{"compound": "FrFeS2", "space_group": "#15", "method": "r2SCAN+rVV10", "calculated band gap [eV]": 1.3}